Calculated properties

When Ni3Cu [I4/mmm, No. 139] is calculated with r2SCAN, the Im ε_inter at ħω = 3 eV is 9.5 and the Im ε_inter at ħω = 5 eV is 4.1.